Relaxed structures from a DFT study of the etch step (*O)3SiF + HF(g) → (*O)2SiF2 + *OH (HF breaking the Si-O back bond; biaxially strained by +2%) on α-cristobalite SiO2(101) with 4.9 single silanols per nm²

They can include metastable forms, forms that only their symmetry keeps from distorting, and reference structures, such as a clean host or a free molecule. Many lattices were held, and may come from another functional. Learned potentials proposed many of the starting structures, and made any amorphous part.

A slab (2 F, 16 H, 63 O and 32 Si atoms), relaxed in r2SCAN+rVV10 with the first 40 atoms held:
113
Lattice="13.1138 0 0 -2.0934 12.9457 0 0 0 22.5" pbc="T T F"
H 7.222 2.87 6
H 3.42 6.106 6
H -0.382 9.343 6
H 8.93 12.579 6
H 1.764 0.187 6.474
H 11.076 3.424 6.474
H 7.275 6.66 6.474
H 3.473 9.897 6.474
O 5.978 1.124 7.332
O 2.176 4.361 7.332
O 11.488 7.597 7.332
O 7.686 10.833 7.332
Si 6.721 2.593 7.355
Si 2.919 5.829 7.355
Si -0.883 9.066 7.355
Si 8.429 12.302 7.355
Si 2.299 0.3 7.843
O 9.452 0.528 7.774
Si 11.611 3.537 7.843
O 5.65 3.765 7.774
Si 7.809 6.773 7.843
O 1.848 7.001 7.774
Si 4.007 10.01 7.843
O 11.16 10.237 7.774
O 0 2.872 7.898
O 9.312 6.109 7.898
O 5.51 9.345 7.898
O 1.708 12.581 7.898
Si 5.336 0.017 8.345
O 2.431 1.876 8.29
Si 1.535 3.254 8.345
O 11.743 5.113 8.29
Si 10.847 6.49 8.345
O 7.941 8.349 8.29
Si 7.045 9.726 8.345
O 4.139 11.586 8.29
O 7.962 2.629 8.414
O 4.16 5.865 8.414
O 0.358 9.102 8.414
O 9.67 12.338 8.414
Si 9.288 1.771 8.814
O 10.598 2.729 8.818
Si 5.485 5.007 8.813
O 6.794 5.967 8.816
Si 1.68 8.242 8.815
O 2.992 9.201 8.818
Si 10.992 11.477 8.81
O -0.809 12.433 8.819
O 5.361 0.612 9.846
O 1.576 3.863 9.837
O 10.885 7.129 9.822
O 7.092 10.327 9.839
O 9.127 1.22 10.33
O 5.309 4.444 10.313
O 1.486 7.687 10.318
O 10.772 10.906 10.301
Si 4.758 0.396 11.329
O 0.113 2.237 11.282
Si 0.963 3.617 11.309
O 9.436 5.509 11.27
Si 10.277 6.893 11.297
O 5.571 8.79 11.343
Si 6.503 10.112 11.321
O 1.811 11.967 11.351
O 3.841 1.662 11.707
O 0.008 4.86 11.688
O 9.317 8.13 11.678
O 5.601 11.412 11.67
Si 9.62 1.506 11.843
Si 5.798 4.707 11.834
Si 1.973 7.905 11.844
Si 11.287 11.135 11.814
O 7.291 4.135 12.046
O 3.47 7.34 12.037
O -0.341 10.525 11.969
O 11.087 0.901 12.109
O 9.654 3.07 12.208
O 5.843 6.284 12.173
O 2.008 9.473 12.244
O -1.762 12.708 12.173
O 5.979 0.324 12.39
Si 12.662 1.161 12.363
O 2.156 3.551 12.397
Si 8.837 4.463 12.357
O 11.493 6.836 12.356
Si 5.019 7.653 12.368
O 7.693 10.035 12.4
Si 1.188 10.863 12.357
Si 5.286 12.569 12.731
O 8.543 0.755 12.823
Si 3.558 2.843 12.786
O 4.762 3.919 12.788
Si -0.277 6.04 12.762
O 0.966 7.08 12.803
Si 9.075 9.281 12.797
O 10.285 10.353 12.806
O 1.334 11.509 13.84
O -0.23 1.737 13.867
O 8.975 5.068 13.853
O 5.281 8.112 13.903
H 7.709 1.87 14.106
H 0.655 1.646 14.239
H 9.86 5.206 14.211
O -0.599 5.423 14.229
H 4.992 8.981 14.195
F 5.187 11.921 14.168
O 3.314 2.25 14.276
O 8.999 8.678 14.291
H -0.103 4.655 14.524
H 8.307 8.038 14.484
F 7.029 2.204 14.649
H 1.014 11.01 14.595
H 4.082 1.905 14.743

A slab (2 F, 16 H, 63 O and 32 Si atoms), relaxed in r2SCAN+rVV10 with the first 40 atoms held:
113
Lattice="13.1138 0 0 -2.0934 12.9457 0 0 0 22.5" pbc="T T F"
H 7.222 2.87 6
H 3.42 6.106 6
H -0.382 9.343 6
H 8.93 12.579 6
H 1.764 0.187 6.474
H 11.076 3.424 6.474
H 7.275 6.66 6.474
H 3.473 9.897 6.474
O 5.978 1.124 7.332
O 2.176 4.361 7.332
O 11.488 7.597 7.332
O 7.686 10.833 7.332
Si 6.721 2.593 7.355
Si 2.919 5.829 7.355
Si -0.883 9.066 7.355
Si 8.429 12.302 7.355
Si 2.299 0.3 7.843
O 9.452 0.528 7.774
Si 11.611 3.537 7.843
O 5.65 3.765 7.774
Si 7.809 6.773 7.843
O 1.848 7.001 7.774
Si 4.007 10.01 7.843
O 11.16 10.237 7.774
O 0 2.872 7.898
O 9.312 6.109 7.898
O 5.51 9.345 7.898
O 1.708 12.581 7.898
Si 5.336 0.017 8.345
O 2.431 1.876 8.29
Si 1.535 3.254 8.345
O 11.743 5.113 8.29
Si 10.847 6.49 8.345
O 7.941 8.349 8.29
Si 7.045 9.726 8.345
O 4.139 11.586 8.29
O 7.962 2.629 8.414
O 4.16 5.865 8.414
O 0.358 9.102 8.414
O 9.67 12.338 8.414
Si 9.29 1.77 8.811
O 10.597 2.731 8.811
Si 5.483 5.005 8.818
O 6.792 5.966 8.817
Si 1.677 8.238 8.815
O 2.99 9.199 8.821
Si 10.987 11.478 8.811
O -0.806 12.428 8.818
O 1.61 3.922 9.806
O 10.918 7.144 9.812
O 5.366 0.557 9.874
O 7.059 10.308 9.856
O 9.161 1.213 10.32
O 5.311 4.429 10.318
O 1.462 7.66 10.307
O 10.724 10.942 10.308
O 0.264 2.214 11.218
O 9.309 5.668 11.24
Si 4.697 0.296 11.32
Si 1.022 3.64 11.275
Si 10.284 6.954 11.279
O 5.591 8.702 11.348
Si 6.492 10.048 11.344
O 1.711 11.888 11.268
O 9.424 8.257 11.649
O 3.801 1.58 11.694
O -0.011 4.809 11.672
Si 9.721 1.626 11.777
Si 5.815 4.639 11.843
Si 1.932 7.854 11.84
Si 11.248 11.166 11.818
O 5.6 11.337 11.772
O 9.82 3.229 11.946
O -0.421 10.463 11.935
O 7.326 4.105 12.031
O 3.441 7.317 12.014
O 11.184 1.006 12.069
O 5.796 6.205 12.234
O -1.701 12.73 12.181
Si 12.76 1.207 12.328
O 2.241 3.635 12.337
Si 8.871 4.5 12.273
O 1.904 9.413 12.259
Si 1.101 10.808 12.318
O 11.473 6.781 12.356
Si 4.989 7.592 12.38
O 7.664 9.976 12.439
O 5.825 0.112 12.486
O 8.636 1.002 12.806
Si 3.553 2.785 12.751
O 4.834 3.768 12.797
Si -0.303 5.975 12.756
O 0.947 7.003 12.8
Si 9.092 9.323 12.819
O 10.222 10.476 12.849
Si 4.734 11.91 12.983
F 3.896 10.663 13.538
H 8.867 0.953 13.737
O -0.118 1.841 13.812
O 9.048 4.987 13.811
O 1.2 11.512 13.787
O 5.203 8.072 13.916
H 9.945 5.155 14.127
H 0.781 1.777 14.163
O 3.182 2.158 14.209
O -0.627 5.327 14.211
H 4.765 8.892 14.168
O 9.064 8.665 14.293
F 5.475 12.298 14.323
H -0.246 4.466 14.411
H 3.626 1.342 14.46
H 8.37 8.029 14.491
H 1.374 10.936 14.534

A slab (2 F, 16 H, 63 O and 32 Si atoms), relaxed in r2SCAN+rVV10 with the first 40 atoms held:
113
Lattice="13.1138 0 0 -2.0934 12.9457 0 0 0 22.5" pbc="T T F"
H 7.222 2.87 6
H 3.42 6.106 6
H -0.382 9.343 6
H 8.93 12.579 6
H 1.764 0.187 6.474
H 11.076 3.424 6.474
H 7.275 6.66 6.474
H 3.473 9.897 6.474
O 5.978 1.124 7.332
O 2.176 4.361 7.332
O 11.488 7.597 7.332
O 7.686 10.833 7.332
Si 6.721 2.593 7.355
Si 2.919 5.829 7.355
Si -0.883 9.066 7.355
Si 8.429 12.302 7.355
Si 2.299 0.3 7.843
O 9.452 0.528 7.774
Si 11.611 3.537 7.843
O 5.65 3.765 7.774
Si 7.809 6.773 7.843
O 1.848 7.001 7.774
Si 4.007 10.01 7.843
O 11.16 10.237 7.774
O 0 2.872 7.898
O 9.312 6.109 7.898
O 5.51 9.345 7.898
O 1.708 12.581 7.898
Si 5.336 0.017 8.345
O 2.431 1.876 8.29
Si 1.535 3.254 8.345
O 11.743 5.113 8.29
Si 10.847 6.49 8.345
O 7.941 8.349 8.29
Si 7.045 9.726 8.345
O 4.139 11.586 8.29
O 7.962 2.629 8.414
O 4.16 5.865 8.414
O 0.358 9.102 8.414
O 9.67 12.338 8.414
Si 9.286 1.771 8.812
O 10.598 2.726 8.817
Si 5.487 5.007 8.814
O 6.794 5.969 8.814
Si 1.681 8.242 8.814
O 2.991 9.203 8.82
Si 10.991 11.477 8.812
O -0.807 12.431 8.821
O 5.345 0.61 9.848
O 1.579 3.852 9.84
O 10.908 7.129 9.82
O 7.072 10.344 9.834
O 9.096 1.218 10.316
O 5.334 4.44 10.314
O 1.49 7.684 10.318
O 10.779 10.9 10.305
O 9.485 5.449 11.226
Si 4.771 0.397 11.341
O 0.167 2.214 11.33
Si 1.004 3.601 11.329
Si 10.299 6.848 11.284
O 5.627 8.728 11.31
Si 6.488 10.095 11.318
O 1.836 11.95 11.379
O 3.819 1.628 11.747
O 0.028 4.835 11.699
O 9.309 8.06 11.672
O 5.543 11.343 11.717
Si 9.63 1.453 11.825
Si 5.832 4.696 11.834
Si 1.994 7.877 11.842
Si 11.272 11.103 11.828
O 11.115 0.857 11.99
O 3.489 7.313 12.02
O -0.339 10.525 11.989
O 7.331 4.136 12.054
O 9.683 3.016 12.217
O 5.873 6.27 12.184
O 2.036 9.453 12.236
O -1.767 12.664 12.225
Si 8.889 4.418 12.334
Si 1.196 10.818 12.333
O 6.004 0.336 12.385
Si 12.661 1.13 12.366
O 2.216 3.578 12.393
O 11.503 6.808 12.359
Si 5.033 7.637 12.361
O 7.705 10.036 12.374
Si 5.299 12.554 12.749
O 8.615 0.649 12.797
Si 3.597 2.836 12.823
O 4.817 3.893 12.787
Si -0.259 6.017 12.766
O 0.979 7.064 12.8
Si 9.047 9.223 12.769
O 10.284 10.273 12.797
O 9.102 5.078 13.81
O 12.837 1.7 13.874
O 5.111 8.208 13.874
O 1.247 11.356 13.902
H 9.976 4.965 14.205
O -0.585 5.402 14.234
O 8.781 8.569 14.228
F 5.124 11.958 14.203
O 3.534 2.305 14.339
H 5.975 8.377 14.265
H 9.041 7.651 14.357
H 2.079 11.252 14.379
H 0.268 1.153 14.455
H -0.046 4.67 14.548
H 0.32 12.393 14.541
H 2.901 1.618 14.589
F 1.893 0.166 14.94

A slab (2 F, 16 H, 63 O and 32 Si atoms), relaxed in r2SCAN+rVV10 with the first 40 atoms held:
113
Lattice="13.1138 0 0 -2.0934 12.9457 0 0 0 22.5" pbc="T T F"
H 7.222 2.87 6
H 3.42 6.106 6
H -0.382 9.343 6
H 8.93 12.579 6
H 1.764 0.187 6.474
H 11.076 3.424 6.474
H 7.275 6.66 6.474
H 3.473 9.897 6.474
O 5.978 1.124 7.332
O 2.176 4.361 7.332
O 11.488 7.597 7.332
O 7.686 10.833 7.332
Si 6.721 2.593 7.355
Si 2.919 5.829 7.355
Si -0.883 9.066 7.355
Si 8.429 12.302 7.355
Si 2.299 0.3 7.843
O 9.452 0.528 7.774
Si 11.611 3.537 7.843
O 5.65 3.765 7.774
Si 7.809 6.773 7.843
O 1.848 7.001 7.774
Si 4.007 10.01 7.843
O 11.16 10.237 7.774
O 0 2.872 7.898
O 9.312 6.109 7.898
O 5.51 9.345 7.898
O 1.708 12.581 7.898
Si 5.336 0.017 8.345
O 2.431 1.876 8.29
Si 1.535 3.254 8.345
O 11.743 5.113 8.29
Si 10.847 6.49 8.345
O 7.941 8.349 8.29
Si 7.045 9.726 8.345
O 4.139 11.586 8.29
O 7.962 2.629 8.414
O 4.16 5.865 8.414
O 0.358 9.102 8.414
O 9.67 12.338 8.414
Si 9.289 1.771 8.813
O 10.596 2.731 8.816
Si 5.485 5.007 8.818
O 6.794 5.967 8.817
Si 1.68 8.24 8.813
O 2.993 9.198 8.82
Si 10.994 11.477 8.818
O -0.809 12.436 8.817
O 5.365 0.616 9.842
O 1.572 3.882 9.827
O 10.886 7.121 9.824
O 7.055 10.338 9.838
O 9.128 1.213 10.318
O 5.315 4.465 10.332
O 1.482 7.65 10.302
O 10.799 10.919 10.319
O 9.38 5.511 11.243
Si 4.74 0.395 11.315
O 0.134 2.231 11.265
Si 0.948 3.632 11.292
Si 10.242 6.883 11.28
O 5.593 8.743 11.333
Si 6.453 10.12 11.317
O 1.777 11.978 11.325
O 9.287 8.13 11.645
O 3.803 1.661 11.667
O -0.037 4.857 11.661
O 5.5 11.369 11.694
Si 9.6 1.489 11.842
Si 1.931 7.9 11.834
Si 5.767 4.702 11.87
Si 11.277 11.146 11.851
O 11.087 0.934 12.107
O 7.263 4.161 12.125
O 3.428 7.335 12.068
O -0.346 10.579 12.06
O 9.623 3.063 12.186
O 5.791 6.276 12.248
O 1.991 9.473 12.167
O -1.796 12.718 12.222
O 5.951 0.355 12.391
Si 12.656 1.189 12.367
O 2.149 3.609 12.374
Si 8.829 4.458 12.354
O 11.432 6.817 12.37
Si 4.971 7.656 12.361
O 7.659 10.073 12.385
Si 1.21 10.873 12.379
Si -0.321 6.027 12.748
Si 5.253 12.573 12.739
O 8.558 0.685 12.782
Si 3.509 2.821 12.759
O 4.738 3.877 12.806
O 0.909 7.081 12.783
Si 9.02 9.278 12.758
O 10.249 10.331 12.799
O -0.224 1.822 13.849
O 9.076 5.089 13.835
O 5.069 8.267 13.887
O 1.464 11.43 13.875
H 0.66 1.718 14.223
O 3.195 2.17 14.215
H 9.969 5 14.194
O -0.631 5.376 14.205
O 8.728 8.606 14.206
F 5.124 11.964 14.187
H 5.95 8.427 14.252
H -0.178 4.56 14.439
H 9.112 7.743 14.39
H 2.032 10.867 14.429
H 3.713 1.41 14.499
H 3.875 9.121 14.634
F 3.156 9.571 15.068

A slab (2 F, 16 H, 63 O and 32 Si atoms), relaxed in r2SCAN+rVV10 with the first 40 atoms held:
113
Lattice="13.1138 0 0 -2.0934 12.9457 0 0 0 22.5" pbc="T T F"
H 7.222 2.87 6
H 3.42 6.106 6
H -0.382 9.343 6
H 8.93 12.579 6
H 1.764 0.187 6.474
H 11.076 3.424 6.474
H 7.275 6.66 6.474
H 3.473 9.897 6.474
O 5.978 1.124 7.332
O 2.176 4.361 7.332
O 11.488 7.597 7.332
O 7.686 10.833 7.332
Si 6.721 2.593 7.355
Si 2.919 5.829 7.355
Si -0.883 9.066 7.355
Si 8.429 12.302 7.355
Si 2.299 0.3 7.843
O 9.452 0.528 7.774
Si 11.611 3.537 7.843
O 5.65 3.765 7.774
Si 7.809 6.773 7.843
O 1.848 7.001 7.774
Si 4.007 10.01 7.843
O 11.16 10.237 7.774
O 0 2.872 7.898
O 9.312 6.109 7.898
O 5.51 9.345 7.898
O 1.708 12.581 7.898
Si 5.336 0.017 8.345
O 2.431 1.876 8.29
Si 1.535 3.254 8.345
O 11.743 5.113 8.29
Si 10.847 6.49 8.345
O 7.941 8.349 8.29
Si 7.045 9.726 8.345
O 4.139 11.586 8.29
O 7.962 2.629 8.414
O 4.16 5.865 8.414
O 0.358 9.102 8.414
O 9.67 12.338 8.414
Si 9.291 1.772 8.817
O 10.598 2.732 8.815
Si 5.485 5.005 8.82
O 6.794 5.966 8.816
Si 1.68 8.24 8.812
O 2.99 9.203 8.821
Si 10.991 11.477 8.812
O -0.806 12.431 8.821
O 1.574 3.904 9.813
O 10.904 7.13 9.819
O 7.068 10.336 9.838
O 5.332 0.595 9.854
O 9.152 1.225 10.331
O 5.32 4.441 10.324
O 1.478 7.666 10.307
O 10.777 10.912 10.308
O 9.43 5.495 11.227
O 0.224 2.209 11.268
Si 0.985 3.64 11.287
Si 10.275 6.875 11.278
Si 6.485 10.118 11.328
Si 4.792 0.428 11.366
O 5.613 8.756 11.352
O 1.852 11.992 11.49
O 3.844 1.673 11.743
O -0.036 4.832 11.668
O 9.309 8.11 11.651
O 5.557 11.386 11.705
Si 9.659 1.494 11.848
Si 1.974 7.864 11.831
Si 11.282 11.125 11.826
Si 5.805 4.703 11.851
O 3.471 7.309 12.013
O -0.336 10.525 11.976
O 11.155 0.946 12.088
O 7.303 4.144 12.078
O 9.673 3.066 12.208
O 5.849 6.28 12.185
O 2.003 9.436 12.224
O -1.746 12.689 12.212
O 2.205 3.672 12.337
Si 8.859 4.454 12.339
O 6.047 0.401 12.381
Si 12.725 1.175 12.364
O 11.473 6.821 12.361
Si 5.008 7.646 12.375
O 7.706 10.066 12.383
Si 1.195 10.817 12.368
Si -0.296 6.012 12.748
O 8.647 0.678 12.808
Si 3.537 2.875 12.798
O 4.792 3.9 12.822
O 0.956 7.043 12.786
Si 9.054 9.257 12.767
O 10.288 10.311 12.805
Si 5.324 12.587 12.756
O 9.075 5.118 13.814
O -0.144 1.786 13.851
O 5.061 8.181 13.901
O 1.296 11.324 13.94
H 0.77 1.789 14.17
H 9.95 5.01 14.205
O -0.614 5.386 14.214
O 8.824 8.584 14.223
F 5.17 11.974 14.198
O 3.141 2.304 14.255
H 8.991 7.639 14.307
H 5.907 8.439 14.282
H -0.115 4.613 14.495
H 0.985 10.702 14.605
H 3.72 1.645 14.684
H 2.087 12.476 14.68
F 4.569 0.259 15.168

A slab (2 F, 16 H, 63 O and 32 Si atoms), relaxed in r2SCAN+rVV10 with the first 40 atoms held:
113
Lattice="13.1138 0 0 -2.0934 12.9457 0 0 0 22.5" pbc="T T F"
H 7.222 2.87 6
H 3.42 6.106 6
H -0.382 9.343 6
H 8.93 12.579 6
H 1.764 0.187 6.474
H 11.076 3.424 6.474
H 7.275 6.66 6.474
H 3.473 9.897 6.474
O 5.978 1.124 7.332
O 2.176 4.361 7.332
O 11.488 7.597 7.332
O 7.686 10.833 7.332
Si 6.721 2.593 7.355
Si 2.919 5.829 7.355
Si -0.883 9.066 7.355
Si 8.429 12.302 7.355
Si 2.299 0.3 7.843
O 9.452 0.528 7.774
Si 11.611 3.537 7.843
O 5.65 3.765 7.774
Si 7.809 6.773 7.843
O 1.848 7.001 7.774
Si 4.007 10.01 7.843
O 11.16 10.237 7.774
O 0 2.872 7.898
O 9.312 6.109 7.898
O 5.51 9.345 7.898
O 1.708 12.581 7.898
Si 5.336 0.017 8.345
O 2.431 1.876 8.29
Si 1.535 3.254 8.345
O 11.743 5.113 8.29
Si 10.847 6.49 8.345
O 7.941 8.349 8.29
Si 7.045 9.726 8.345
O 4.139 11.586 8.29
O 7.962 2.629 8.414
O 4.16 5.865 8.414
O 0.358 9.102 8.414
O 9.67 12.338 8.414
Si 9.29 1.77 8.815
O 10.597 2.73 8.816
Si 5.483 5.006 8.813
O 6.794 5.964 8.82
Si 1.68 8.242 8.815
O 2.993 9.199 8.82
Si 10.992 11.478 8.811
O -0.808 12.434 8.819
O 5.364 0.612 9.844
O 1.589 3.889 9.822
O 10.883 7.117 9.827
O 7.073 10.334 9.838
O 9.136 1.21 10.322
O 5.302 4.444 10.32
O 1.478 7.686 10.317
O 10.781 10.915 10.306
Si 4.806 0.369 11.34
O 0.226 2.192 11.267
Si 1.009 3.608 11.297
O 9.472 5.478 11.298
Si 10.301 6.87 11.312
O 5.641 8.72 11.338
Si 6.512 10.087 11.33
O 1.897 11.918 11.374
O 3.838 1.603 11.725
O 0.009 4.805 11.702
O 9.334 8.097 11.708
O 5.556 11.328 11.736
Si 9.662 1.457 11.834
Si 5.83 4.672 11.828
Si 1.989 7.869 11.84
Si -1.788 11.116 11.813
O -0.297 10.508 11.93
O 11.16 0.896 12.036
O 7.321 4.101 12.032
O 3.493 7.305 11.983
O 9.687 3.025 12.205
O 5.838 6.229 12.235
O -1.709 12.681 12.21
Si 12.721 1.144 12.345
O 2.24 3.6 12.348
O 2.03 9.426 12.281
O 6.05 0.359 12.371
Si 8.873 4.41 12.363
O 11.532 6.818 12.355
Si 5.03 7.62 12.365
O 7.731 10.036 12.38
Si 1.226 10.828 12.364
O 8.657 0.633 12.798
Si 3.568 2.797 12.783
O 4.869 3.795 12.819
Si -0.255 5.998 12.769
O 1.004 7.019 12.8
Si 9.1 9.274 12.801
O 10.336 10.317 12.803
Si 5.327 12.554 12.758
O -0.2 1.764 13.839
O 1.34 11.475 13.848
O 8.965 4.996 13.87
O 5.241 8.108 13.9
H 5.92 2.982 14.122
O -0.565 5.376 14.236
H 4.943 8.984 14.16
F 5.167 11.942 14.206
H 0.658 1.621 14.256
O 3.268 2.246 14.274
H 9.837 5.128 14.26
O 9.001 8.701 14.307
H -0.181 4.519 14.449
H 8.266 8.116 14.516
H 1.049 10.959 14.604
H 4.026 1.906 14.767
F 6.088 2.329 14.773

A slab (2 F, 16 H, 63 O and 32 Si atoms), relaxed in r2SCAN+rVV10 with the first 40 atoms held:
113
Lattice="13.1138 0 0 -2.0934 12.9457 0 0 0 22.5" pbc="T T F"
H 7.222 2.87 6
H 3.42 6.106 6
H -0.382 9.343 6
H 8.93 12.579 6
H 1.764 0.187 6.474
H 11.076 3.424 6.474
H 7.275 6.66 6.474
H 3.473 9.897 6.474
O 5.978 1.124 7.332
O 2.176 4.361 7.332
O 11.488 7.597 7.332
O 7.686 10.833 7.332
Si 6.721 2.593 7.355
Si 2.919 5.829 7.355
Si -0.883 9.066 7.355
Si 8.429 12.302 7.355
Si 2.299 0.3 7.843
O 9.452 0.528 7.774
Si 11.611 3.537 7.843
O 5.65 3.765 7.774
Si 7.809 6.773 7.843
O 1.848 7.001 7.774
Si 4.007 10.01 7.843
O 11.16 10.237 7.774
O 0 2.872 7.898
O 9.312 6.109 7.898
O 5.51 9.345 7.898
O 1.708 12.581 7.898
Si 5.336 0.017 8.345
O 2.431 1.876 8.29
Si 1.535 3.254 8.345
O 11.743 5.113 8.29
Si 10.847 6.49 8.345
O 7.941 8.349 8.29
Si 7.045 9.726 8.345
O 4.139 11.586 8.29
O 7.962 2.629 8.414
O 4.16 5.865 8.414
O 0.358 9.102 8.414
O 9.67 12.338 8.414
Si 9.286 1.768 8.815
O 10.596 2.724 8.818
Si 5.487 5.007 8.814
O 6.793 5.967 8.813
Si 1.681 8.242 8.816
O 2.992 9.203 8.816
Si 10.995 11.477 8.816
O -0.808 12.437 8.815
O 5.367 0.614 9.849
O 1.555 3.894 9.822
O 10.871 7.141 9.818
O 7.1 10.327 9.832
O 9.101 1.181 10.321
O 5.333 4.435 10.314
O 1.494 7.68 10.316
O 10.813 10.924 10.319
H 5.574 12.171 10.84
Si 4.677 0.526 11.311
O -0.012 2.376 11.277
Si 0.879 3.727 11.274
O 9.229 5.725 11.288
Si 10.192 7.025 11.274
Si 6.413 10.185 11.291
O 5.55 8.821 11.382
O 1.766 12.086 11.413
O 3.692 1.792 11.538
O 5.432 11.467 11.484
O -0.052 5.009 11.587
O 9.321 8.342 11.59
Si 9.558 1.627 11.819
Si 5.751 4.743 11.849
Si 1.927 7.967 11.85
Si 11.25 11.251 11.843
O 9.651 3.231 11.922
O 5.769 6.323 12.145
O 3.41 7.403 12.123
O -0.376 10.702 12.12
O -1.843 12.842 12.11
O 11.003 1.021 12.18
O 7.237 4.189 12.168
O 1.956 9.55 12.16
Si 8.803 4.55 12.323
O 5.844 0.641 12.418
Si 12.585 1.283 12.365
O 2.055 3.674 12.385
O 11.377 6.914 12.372
Si 4.969 7.704 12.409
O 7.594 10.189 12.393
Si 1.189 10.946 12.416
Si 3.446 2.908 12.699
Si -0.362 6.133 12.714
Si 8.982 9.437 12.74
O 8.466 1.034 12.848
O 4.685 3.947 12.769
O 0.865 7.188 12.795
O 10.197 10.507 12.819
Si 7.042 0.669 13.469
O 9.12 5.003 13.848
O -0.239 1.845 13.864
O 5.12 8.2 13.941
O 1.408 11.441 13.947
O 3.191 2.221 14.149
H 10.047 4.997 14.123
O -0.684 5.432 14.148
H 0.656 1.726 14.206
O 8.702 8.725 14.171
H 6.002 8.403 14.27
F 5.024 12.264 14.269
H -0.137 4.693 14.431
F 6.659 1.766 14.543
H 9.306 8.045 14.48
H 2.081 10.992 14.465
H 3.952 1.898 14.641

A slab (2 F, 16 H, 63 O and 32 Si atoms), relaxed in r2SCAN+rVV10 with the first 40 atoms held:
113
Lattice="13.1138 0 0 -2.0934 12.9457 0 0 0 22.5" pbc="T T F"
H 7.222 2.87 6
H 3.42 6.106 6
H -0.382 9.343 6
H 8.93 12.579 6
H 1.764 0.187 6.474
H 11.076 3.424 6.474
H 7.275 6.66 6.474
H 3.473 9.897 6.474
O 5.978 1.124 7.332
O 2.176 4.361 7.332
O 11.488 7.597 7.332
O 7.686 10.833 7.332
Si 6.721 2.593 7.355
Si 2.919 5.829 7.355
Si -0.883 9.066 7.355
Si 8.429 12.302 7.355
Si 2.299 0.3 7.843
O 9.452 0.528 7.774
Si 11.611 3.537 7.843
O 5.65 3.765 7.774
Si 7.809 6.773 7.843
O 1.848 7.001 7.774
Si 4.007 10.01 7.843
O 11.16 10.237 7.774
O 0 2.872 7.898
O 9.312 6.109 7.898
O 5.51 9.345 7.898
O 1.708 12.581 7.898
Si 5.336 0.017 8.345
O 2.431 1.876 8.29
Si 1.535 3.254 8.345
O 11.743 5.113 8.29
Si 10.847 6.49 8.345
O 7.941 8.349 8.29
Si 7.045 9.726 8.345
O 4.139 11.586 8.29
O 7.962 2.629 8.414
O 4.16 5.865 8.414
O 0.358 9.102 8.414
O 9.67 12.338 8.414
Si 9.289 1.769 8.816
O 10.596 2.73 8.814
Si 5.485 5.006 8.819
O 6.796 5.962 8.816
Si 1.681 8.243 8.814
O 2.994 9.199 8.82
Si 10.993 11.478 8.813
O -0.807 12.434 8.82
O 5.358 0.618 9.843
O 1.569 3.885 9.824
O 10.9 7.125 9.822
O 7.042 10.337 9.837
O 9.142 1.214 10.328
O 5.313 4.448 10.328
O 1.476 7.692 10.318
O 10.792 10.914 10.312
O 9.345 5.575 11.249
O 5.826 8.457 11.248
Si 4.726 0.412 11.308
O 0.117 2.232 11.256
Si 0.933 3.63 11.281
Si 10.257 6.913 11.282
Si 6.45 9.962 11.291
O 1.899 11.92 11.386
O 3.643 1.582 11.596
O -0.056 4.85 11.646
O 9.334 8.178 11.645
O 5.283 11.031 11.658
Si 9.628 1.542 11.833
Si 1.972 7.883 11.845
Si 11.283 11.153 11.833
Si 5.776 4.586 11.874
O 3.484 7.344 11.993
O -0.333 10.572 12.012
O 11.084 0.926 12.145
O 9.731 3.132 12.093
O 7.296 4.066 12.073
O -1.776 12.724 12.195
Si 8.843 4.462 12.318
O 1.976 9.436 12.294
O 5.897 0.565 12.409
Si 12.661 1.185 12.366
O 2.136 3.615 12.365
O 5.745 6.111 12.385
O 11.455 6.827 12.367
Si 5.041 7.56 12.356
O 7.657 10.071 12.367
Si 1.211 10.854 12.39
H 4.847 10.855 12.502
Si 3.454 2.745 12.714
Si -0.306 6.019 12.739
O 8.551 0.876 12.836
O 4.775 3.675 12.76
O 0.961 7.028 12.783
Si 9.028 9.313 12.758
O 10.261 10.368 12.81
Si 7.109 0.587 13.444
O -0.181 1.804 13.848
O 9.052 5.045 13.825
O 5.116 8.305 13.797
O 1.39 11.51 13.872
H 0.73 1.742 14.167
O 3.104 2.107 14.17
H 9.943 4.961 14.187
O -0.624 5.374 14.199
H 5.983 8.417 14.205
O 8.757 8.644 14.213
F 5.046 12.155 14.218
H -0.154 4.572 14.446
H 9.169 7.797 14.407
H 3.711 1.459 14.54
F 6.774 1.677 14.534
H 1.242 10.944 14.634
